Formula & Space group & Method & Remark & Result \\
\hline
ZrCO$_{4}$ & I4$_{1}$/amd & DFT (LDA) & - & theoretical E$_{gap}$ 4.27 eV \\
magnesium zinc oxide MgZnO$_{2}$ & R3m & DFT-PBEsol & - & compression modulus 133 GPa \\
magnesium zinc selenide MgZnSe$_{2}$ & P3m1 & DFT-PBE & - & hole effective mass (harmonic mean over directions) 0.354 mₑ \\
barium lead selenide Ba$_{3}$PbSe$_{4}$ & Pm$\bar{3}$m & PET-OMAD-S (machine-learned potential) & doubtful: the cell and its end members may not have kept one structure & energy relative to the composition-weighted average of BaSe and PbSe in their Fm$\bar{3}$m forms 13.25 meV atom⁻¹ \\